Simulation summary

At the DFT (r2SCAN) level, a Si–vacancy defect pair (Si(In)–V(P)) in InP (charge 0, Cs symmetry, local vibrational mode: the highest of 6) shows a proportion of the vibrational mode's kinetic energy localised on the silicon of the defect of 0.40, a kinetic energy fraction of the mode localized on the larger contributor of the 2 P neighbors at 2.36 Å from the defect Si of 0.28, a mode KE fraction on one P at 2.36 Å from defect Si (lower of 2 values) of 0.25 and a vibration angle of the defect's Si atom from a ⟨110⟩ direction of 1 °.
According to DFT (r2SCAN), (110) cleavage of VC in Fm-3m (interlayer spacing 1.47 Å at the cut, mixed V/C termination on both faces) has a broken-bond density of 32.9 per nm².
According to optB88-vdW on rev-vdW-DF2 geometries, an ordered monolayer of the amine C10H6F17N (R-NH2 → RNH2*, R = 1H,1H,2H,2H-perfluorodecyl) on bare RuAl(110) (2.66 molecules per nm², 1 per cell) (remark: this kind of calculation missed its lab check; r2SCAN+rVV10's magnetism here may be an artefact; such changes were mostly too negative; noisy by about 0.05 eV) has an overlayer-induced change in work function ΔW of -1.05 eV.
According to r2SCAN+rVV10, one Ta adatom at the A step of Re(0001), the step with a square microfacet has an energy at the lower step edge relative to the terrace of -1.298 eV.
According to hybrid DFT (HSE06), H_i near a-SiO2 on β-Ga2O3(-201) (5.2 Å into the β-Ga2O3 from interface 1, bonded to 1 O at charge +1, bonded to 1 Ga at charge -1) (remark: one site in one model; the H stays a proton, with its electrons on the stack's own atoms; this method missed its lab check) has an isotropic part of the 69Ga hyperfine tensor at the atom with the largest spin, charge state 0 of 2383.2 MHz.
At the hybrid DFT (HSE06) level, H at an interstitial site in luzonite-type AlGa3As4 (alloy with ordered site occupancies) (remark: a lower state may be missing) shows a transition level (+/-) above E_v of 0.90 eV and a transition level (+/-) below E_c of 0.77 eV.
According to r2SCAN+rVV10, the band of the bend of NH bonded to three Al (the 4th highest in wavenumber of 4 such; 2 modes per cell) at the reacting site before the step N-H* + N-Hf(NH2)3* → (N)2Hf(NH2)2* + NH3 (earlier: HfCl4 binds at N-H and loses Cl as HCl, then NH3 replaces the grafted group's Cl with NH2, releasing HCl (three times)) on AlN(10-10) fully covered with Al–NH2 and N–H groups (one adsorbate per top-layer Al or N) (lateral cell size 0.9 nm²) has an ω_harm (lowest mode of the band) of 883 cm⁻¹ and a position of the band's highest-lying mode in the harmonic approximation of 890 cm⁻¹.
According to hybrid DFT (HSE06), a Ga–H defect pair (Ga(Al)–H(i)) in alpha-Al2O3 in R-3c (M_tot = 1 μ_B at q = 0, M_tot = 0 μ_B at q = -1) (remark: one charge is never the lowest (negative U); such barriers missed their lab check, and real ones can be far lower) has a classical electron trapping barrier from configuration-coordinate potential energy curves, defect charge 0 before capture of 0.22 eV, a Marcus electron-capture barrier, q = 0 of 0.22 eV, a classical barrier for hole capture at charge state -1 (configuration-coordinate diagram) of 1.06 eV and an activation barrier for capture of a hole at charge -1, Marcus model of 0.63 eV.
At the DFT (r2SCAN) level, a Ga atom (bonded to 6 O; 2.60 Å from the defect) at interstitial H (charge +1; as a hydroxyl; nearest metals In at 2.6 Å, Ga at 2.6 Å, Ga at 2.7 Å, In at 2.9 Å and In at 2.9 Å) in amorphous In-Ga-O with In:Ga = 3:1 (remark: such values missed their lab check; a learned potential made the glass) shows a ⁷¹Ga QCC (C_Q) of 14.5 MHz and an asymmetry parameter η of the electric field gradient tensor of 0.52.
At the HSE06-D3(BJ)//r2SCAN+rVV10 level, the reaction In-O-H* + AlMe3 → In-O-AlMe2* + CH4 (next cycle's ligand exchange; following O-H* + InMe3 → O-InMe2* + CH4 and then O-InMe2* + H2O → O-InMe(OH)* + CH4 and then O-InMe(OH)* + H2O → O-In(OH)2* + CH4; the grafted In is bonded to one O and one OH of the surface) on α-cristobalite SiO2(101) with a single-silanol density of 4.9 nm⁻² (periodic cell with a 1.63 nm² cross section) (remark: r2SCAN+rVV10 missed its lab check on barriers; the barrier counts from a state in which a bond has already changed; the starting surface has a lower form) shows a transition-state energy relative to the separated reactants of -1.12 eV and a reverse activation barrier from an intermediate of 1.46 eV.
At the PBEsol (partly with r2SCAN force constants) + T-matrix level, H at the N position in InN (q = +2) (remark: not checked against measurements; the defect's scattering is probably a little low; a charged defect's resonance can depend on the cell's size; the host's gap nearly or wholly closes in this functional; rough, as an atom is too loosely held to be harmonic) shows a lowest-lying phonon scattering resonance frequency, phase-shift derived, sharp or broad of 1.4 THz.
According to r2SCAN with half a core hole, an O atom (neighbours Zn at 1.92 Å (which has 4 O), Zn at 2.06 Å (4 O), In at 2.13 Å (5 O), In at 2.37 Å (6 O); 2.03 Å from the defect) at an O vacancy (charge +2; the missing O was bonded to 1 In and 3 Zn; nearest metals Zn at 2.2 Å, In at 2.2 Å, Zn at 2.3 Å, Zn at 2.3 Å and In at 2.8 Å) in amorphous In-Ga-Zn oxide (In:Ga:Zn = 5:1:3) (1 eV broadening, energy scale calibrated to ZnO's measured peak) (remark: such values missed their lab check; a learned potential made the glass) has an O K-edge XANES onset energy at σ = 0.25 Mb of 531.44 eV, a center of mass of the O K-edge XAS spectrum between 528 and 548 eV of 538.24 eV, an O K-edge NEXAFS peak position (1st of 4) of 533.8 eV, an O K-edge photoabsorption peak location (no. 2 of 4) of 536.5 eV, a photon energy at the 3rd of 4 O K-edge absorption maxima of 540.1 eV and an oxygen K-edge absorption peak energy (4th of 4 peaks) of 546.8 eV.
At the PW6B95-D3(BJ)//ωB97X-D3(BJ) level, the reactant complex of the gas-phase protolysis Pt(acac)2 + (CH3)3CNH2 → Pt((CH3)3CNH)(acac) + Hacac (singlet; Hacac: acetylacetone (enol), acac: acetylacetonate) (remark: not checked against measurements; a run didn't converge) shows a 298 K enthalpy referenced to the isolated reactants of -27.8 kJ mol⁻¹.
At the hybrid DFT (HSE06) level, a Ga–Nb defect pair (Ga(Zr)–Nb(Zr)) in monoclinic ZrO2 in P2_1/c (charge -1, spin 1/2, about C1 symmetry, nucleus: Ga with 5 O at 1.93 to 2.09 Å, part of the defect, 3.15 Å from the atom with the most spin) (remark: the sign means little, as η is near 1) shows a nuclear quadrupole coupling constant (NQCC) of gallium-69 of 15.1 MHz and a η_Q of 0.92.
At the r2SCAN+rVV10 level, one He atom in amorphous GeSe2 (at one cell's lowest site, centred 3.54 Å from the nearest atom of the undisturbed glass, closest contact He to Se 3.54 Å, at rest) (remark: a learned potential made the glass) shows a Bader topological charge of He of -0.02 e, a max. glass-atom displacement of 0.03 angstrom and an E_strain (glass) of 0.00 eV.
At the HISS level, the Sb vacancy in GaSb (M_tot = 1 μ_B at q = 0, M_tot = 0 μ_B at q = -1) (remark: one charge is never the lowest (negative U); the same atoms are lower as another defect; one vibration describes it poorly; such barriers missed their lab check, and real ones can be far lower) shows a classical electron trapping barrier from configuration-coordinate potential energy curves, defect charge 0 before capture of 0.00 eV.